Computed values

ordered SnS₁.₂₅Se₀.₇₅, isolated sheet, under an in-plane biaxial strain of +1.2% by DFT-r2SCAN (remark: doubtful) -> electron affinity χ 5.19 eV